optB88-vdW//rev-vdW-DF2 gives the reaction SiCl3N(CH3)2* → SiCl2N(CH3)2* + Cl* on Co/Si-terminated CoSi(100) (remark: the same calculation in rev-vdW-DF2 missed its lab check; an adsorbed state has a lower form, perhaps behind a barrier; DFT didn't follow the whole path) an activation barrier relative to the adsorbed reactant of 0.29 eV.

rev-vdW-DF2 predicts that SiHCH3* → CH3* + SiH* on Si-terminated PtSi(011) (b < a < c) (remark: this method missed its lab check; a stray imaginary mode, so a lower structure may lie near) has an activation barrier relative to the adsorbed reactant of 1.02 eV.

r2SCAN+rVV10//rev-vdW-DF2 predicts that the reaction CH3NCCH2* → CH3NCCH* + H* on Ru(10-11) (remark: the same calculation in rev-vdW-DF2 missed its lab check) has an activation barrier relative to the adsorbed reactant of 0.45 eV and a TS energy vs. gas-phase reactant of -3.38 eV.

optB88-vdW//rev-vdW-DF2 gives the reaction MoHCp(CO)* → MoH(CO)* + (Cp)* on Mo(110) (remark: the same calculation in rev-vdW-DF2 missed its lab check; the barrier may be too low, as DFT didn't follow the whole path; a much lower path may exist) an activation barrier relative to the adsorbed reactant of 1.68 eV.

RPBE//rev-vdW-DF2 predicts that CHNH2* → NH2* + CH* on Ni(111) has an activation barrier relative to the adsorbed reactant of 0.85 eV.

optB88-vdW//rev-vdW-DF2 gives the decomposition of surface-bound SiH3CH3 to surface-bound CH3 and SiH3 on silicon-terminated tetragonal MoSi2(112) (remark: the same calculation in rev-vdW-DF2 missed its lab check; the surface itself rearranges) an activation barrier relative to the adsorbed reactant of 1.35 eV and a TS energy vs. gas-phase reactant of 0.97 eV.

RPBE//rev-vdW-DF2 predicts that the reaction ring-C6* → chain-C6* on Al/Rh-terminated RhAl(110) (chain-C6: a chain of bare carbon atoms, ring-C6: a ring of bare carbon atoms) has an activation barrier relative to the adsorbed reactant of 0.43 eV.

RPBE//rev-vdW-DF2 gives the reaction Cu(hfac)(vtms)* → Cu(hfac)* + vtms* on Al-terminated θ-CuAl2(001) precovered with 5.5 CH3 per nm² (1.83 nm² cell, hfac: hexafluoroacetylacetonate, vtms: vinyltrimethylsilane, SiC5H12) (remark: the surface itself rearranges; the layer rearranges into a higher form than its reference, and a lower one may exist; it may split as it lands; the saddle has no imaginary mode on a rigid slab; further bonds break past the saddle; the reactant is unbound in this method, so this means little) an activation barrier relative to the adsorbed reactant of 0.69 eV.

optB88-vdW//rev-vdW-DF2 predicts that loss of one I atom from adsorbed AlClI to the surface, forming AlCl* and I*, on Al-terminated Al3Ti(110) (remark: the same calculation in rev-vdW-DF2 missed its lab check; the top lies below the separated reactants or products) has an activation barrier relative to the adsorbed reactant of 0.20 eV.

rev-vdW-DF2 gives the elementary step AlH2Cl* → AlHCl* + H* at the Al/Ni-terminated (110) surface of NiAl (remark: this method missed its lab check) an activation barrier relative to the adsorbed reactant of 0.02 eV and a TS energy vs. gas-phase reactant of -1.95 eV.

optB88-vdW//rev-vdW-DF2 predicts that CH2CHCH(ads) → CH2CCH(ads) + H(ads) on the Cu(111) surface (remark: the same calculation in rev-vdW-DF2 missed its lab check) has an activation barrier relative to the adsorbed reactant of 1.26 eV.

RPBE//rev-vdW-DF2 predicts that the reaction MoO2(NH2)Br2* → MoO2(HBr)(NH)Br* on Mo/N-terminated β-Mo2N(001) has an activation barrier relative to the adsorbed reactant of 1.54 eV.

r2SCAN+rVV10//rev-vdW-DF2 gives BF3(ads) → BF2(ads) + F(ads) on the Ir(111) surface (remark: the same calculation in rev-vdW-DF2 missed its lab check; the top lies below the separated reactants or products) an activation barrier relative to the adsorbed reactant of 0.70 eV and a TS energy vs. gas-phase reactant of 0.38 eV.

RPBE//rev-vdW-DF2 predicts that the Rh(111) surface reaction AlH2(N(CH3)3) → AlH2 + N(CH3)3 (all species adsorbed) has an activation barrier relative to the adsorbed reactant of 1.04 eV.

rev-vdW-DF2 predicts that the reaction Ni(iPr-dad)* → Ni* + iPr-dad* on Ni-terminated δ-Ni2Si(100) (axes b < a < c) (iPr-dad: 1,4-diisopropyl-1,4-diazabutadiene) (remark: this method missed its lab check; an earlier saddle may be higher) has an activation barrier relative to the adsorbed reactant of 0.51 eV.

rev-vdW-DF2 gives the reaction Hf(HN(CH3)2)(N(CH3)2)N* → Hf(N(CH3)2)N* + HN(CH3)2* on Hf/N-terminated HfN(100) (remark: this method missed its lab check; the program warned about an electronic state) an activation barrier relative to the adsorbed reactant of 0.66 eV.